Relaxed structures from a DFT study of the recoil ejection of Ge from the surface of Ge(100)-(2×1), with one H on each dimer atom

They can include metastable forms, forms that only their symmetry keeps from distorting, and reference structures, such as a clean host or a free molecule. Many lattices were held, and may come from another functional. Learned potentials proposed many of the starting structures, and made any amorphous part.

A slab (56 Ge and 24 H atoms), relaxed in r2SCAN with the first 32 atoms held:
80
Lattice="11.3135 0 0 0 11.3135 0 0 0 24.7" pbc="T T F"
H 3.677 0.849 2.007
H 9.331 0.846 2
H 4.808 1.98 2.007
H 10.467 1.982 2
H 0.846 3.674 2
H 6.505 3.677 2.007
H 1.982 4.811 2
H 7.637 4.808 2.007
H 3.674 6.503 2
H 9.334 6.505 2.007
H 4.811 7.639 2
H 10.465 7.637 2.007
H 0.849 9.334 2.007
H 6.503 9.331 2
H 1.98 10.465 2.007
H 7.639 10.467 2
Ge 2.828 0 2.937
Ge 8.485 0 2.937
Ge 0 2.828 2.937
Ge 5.657 2.828 2.937
Ge 2.828 5.657 2.937
Ge 8.485 5.657 2.937
Ge 0 8.485 2.937
Ge 5.657 8.485 2.937
Ge 1.414 1.414 4.352
Ge 7.071 1.414 4.352
Ge 4.243 4.243 4.352
Ge 9.899 4.243 4.352
Ge 1.414 7.071 4.352
Ge 7.071 7.071 4.352
Ge 4.243 9.899 4.352
Ge 9.899 9.899 4.352
Ge 11.29 0.024 5.762
Ge 8.509 2.805 5.761
Ge 2.806 2.851 5.76
Ge 0.023 5.634 5.76
Ge 5.633 5.68 5.761
Ge 2.851 8.463 5.762
Ge 8.463 8.508 5.76
Ge 5.679 11.291 5.761
Ge 4.242 1.415 7.091
Ge 7.07 4.242 7.089
Ge 9.899 7.071 7.089
Ge 1.414 9.9 7.09
Ge 9.897 1.414 7.264
Ge 1.415 4.243 7.26
Ge 4.242 7.072 7.263
Ge 7.069 9.899 7.261
Ge 2.827 0.001 8.461
Ge 5.657 2.83 8.46
Ge 8.483 5.658 8.459
Ge 0 8.487 8.459
Ge 8.483 -0.001 8.731
Ge 11.312 2.831 8.728
Ge 2.828 5.657 8.731
Ge 5.656 8.487 8.73
Ge 1.496 1.33 10.027
Ge 6.986 1.501 10.028
Ge 4.326 4.158 10.028
Ge 9.815 4.331 10.027
Ge 7.154 6.987 10.028
Ge 1.33 7.158 10.028
Ge 9.983 9.815 10.028
Ge 4.158 9.986 10.029
Ge 5.127 0.532 11.297
Ge 3.358 2.297 11.294
Ge 7.955 3.361 11.294
Ge 6.186 5.126 11.296
Ge 10.784 6.189 11.296
Ge 9.016 7.954 11.295
Ge 2.299 9.016 11.298
Ge 0.53 10.783 11.295
H 5.509 0.148 12.746
H 2.974 2.684 12.742
H 8.336 2.976 12.743
H 5.802 5.512 12.744
H 11.166 5.804 12.745
H 8.632 8.341 12.743
H 2.681 8.632 12.747
H 0.145 11.168 12.743
